| Crystal | Theory | Remark | Result | lab value |
|---|---|---|---|---|
| cubic CdS(110)/orthorhombic Ba2In2O5(100) | r2SCAN+rVV10 | - | shortest nearest-neighbor distance across the interface 2.09 angstrom; interface dipole barrier 0.43 eV | - |
| Cmc21 Al4CO4(010) on P63/mmc MoS2(0001) | r2SCAN+rVV10 | - | separation work 0.25 J m⁻²; shortest nearest-neighbor distance across the interface 2.94 angstrom; interface dipole barrier -0.21 eV | - |
| Ru(0001) bonded to anatase-type TiO2(001) | r2SCAN+rVV10 with HSE06 band edges | - | n-type barrier height 0.42 eV | Ru on TiO2 (rutile): Schottky barrier for electrons 0.1 eV (n-type, in air) |
| I41md TaAs(103) on P-3m1 Nd2O3(0001) | r2SCAN+rVV10 | - | shortest nearest-neighbor distance across the interface 1.89 angstrom; interface dipole barrier 1.54 eV | - |
| RhTe2/GaSe monolayer contact | r2SCAN+rVV10 with HSE06 band edges | this method failed a lab check: a barrier's change between two contacts, against spectra | n-type barrier height 1.462 eV; p-type barrier height 1.526 eV | - |
| P63/mmc VP(10-10) on Fdd2 Ba3P4(100) | r2SCAN+rVV10 | - | shortest nearest-neighbor distance across the interface 2.23 angstrom; interface dipole barrier 1.62 eV | - |
| I41/amd YSi2(001) on P-4m2 InGaSb2(001) [zincblende (100)] | r2SCAN+rVV10 | this method failed a lab check: work of separation | separation work 0.83 J m⁻² | - |
| hexagonal SrAs(10-10)/monoclinic Y2S3(10-1) interface | r2SCAN+rVV10 with HSE06 band edges | - | valence band offset of SrAs with respect to Y2S3 1.71 eV; conduction band offset of SrAs with respect to Y2S3 -0.06 eV | - |